Formula & Case & Functional & Remark & Calculated dopant-induced band-gap change ΔE$_g$ between host-derived band edges [eV] \\
\hline
Ge (Fd-3m) with Sn on 0.463% of the Ge sites (2.0×10²⁰ cm⁻³) & periodic array of neutral dopants, at the undoped r2SCAN lattice, no spin-orbit coupling, conduction band edge taken at L & r2SCAN & the same calculation in HSE06 missed its lab check; other states lie between the host-like edges; the band edge that is followed isn't the host's outermost in this method & 0.000 \\